rock-salt MgO with 4 Zn for Mg in 16 formula units, one quasi-random cell, stress-free by LDA (remark: not checked against measurements) => energy relative to 0.75 rock-salt MgO + 0.25 wurtzite ZnO 45.3 meV per formula unit